Task: estimate the PBE+D3(BJ) result for a sheet of CuSnO2 (P4mm) (2 layers) (remark: doubtful).
Answer: density of states within about 0.2 eV of the Fermi level 0.306 states/eV per atom

Task: estimate the SevenNet-0 (machine-learned potential) result for InScYN3 (I4mm).
Answer: lowest optical phonon at the zone centre (negative if imaginary) 115.7 cm⁻¹

Task: estimate the MACE-MPA-0+D3(BJ) (machine-learned potential) result for a neutral O vacancy (next to 2 Zr) in HfZrO4 (P-4m2) (24-atom cell, from the pure elements).
Answer: defect formation energy 5.83 eV

Q: What does PBEsol give for the (110) surface of Co (Fm-3m) (9.8 Å film) (remark: doubtful)?
A: The work function is 4.60 eV.
Measurements on Co (fcc, Fm-3m) find a work function of 5 eV.